Computed values

crystal  space group  case  functional  remark  mean absolute value of the on-site magnetic moments m$_{i}$ [μ_B]  largest absolute magnetic moment on any atom [μ_B]
NiSi  Pnma  randomly distributed substitutional V on Ni sites, defect concentration 24% on the Ni sublattice, 12.0 per 100 sites overall, FM starting configuration  r2SCAN on PBEsol geometries  some moments ended antiparallel, which may not be the lowest order; a cell changed shape, which a film might not allow; this functional tends to overestimate metals' moments  0.08  1.08
CoSi  P2$_{1}$3  randomly distributed C interstitials, 6.2 defects per 100 lattice sites, initialized ferromagnetically  LDA on PBEsol geometries  the interstitials may not be on their most stable site; a cell changed shape, which a film might not allow; not fully relaxed  0.00  0.00
CoSi$_{2}$  Fm-3m  randomly distributed substitutional Co on Si sites, defect concentration 18% on the Si sublattice, 12.1 per 100 sites overall, FM starting configuration  LDA on PBEsol geometries  -  0.12  1.21
Al$_{3}$Ti  I4/mmm  disorder due to antisite defects, D022 structure, Bragg-Williams order parameter 0.50 (1 = perfect order, 0 = random), initialized ferromagnetically  DFT-PBEsol  a cell changed shape, which a film might not allow; relaxed without spin  0.00  0.00
RuAl  Pm-3m  disorder due to antisite defects, S = 0.91, where S = 1 is full order and S = 0 a random alloy, magnetic moments started ferromagnetic  r2SCAN on PBEsol geometries  this functional tends to overestimate metals' moments  0.05  1.54
Al$_{3}$V  I4/mmm  disorder due to antisite defects, D022 structure, Bragg-Williams order parameter 0.75 (1 = perfect order, 0 = random), initialized ferromagnetically  r2SCAN on PBEsol geometries  some moments ended antiparallel, which may not be the lowest order; this functional tends to overestimate metals' moments  0.08  1.62